Computed values

Crystal; Symmetry; Method; Electronic permittivity by r2SCAN
barium lutetium bismuth oxide Ba2LuBiO6; R-3; r2SCAN meta-GGA; 4.60
cryolite (sodium aluminum fluoride); -; r2SCAN meta-GGA; 1.85